First-principles data

1. ordered ScSb0.5As0.5 [R-3m]: SCAN electronic density of states near the Fermi level (within about 0.2 eV) 0.155 states/eV per atom, average electron speed at the Fermi level 6.650 10⁵ m/s
2. ScAsS2 [C2/c]: LDA electronic density of states near the Fermi level (within about 0.2 eV) 0.214 states/eV per atom